PET-MAD-S 1.6 (machine-learned potential) predicts that a freestanding sheet of ordered Hf0.75Zr0.25SnS2Se2 has an E_mix (reference: HfSnS2Se2 and ZrSnS2Se2 sheets of the same type) of -0.422 meV atom⁻¹.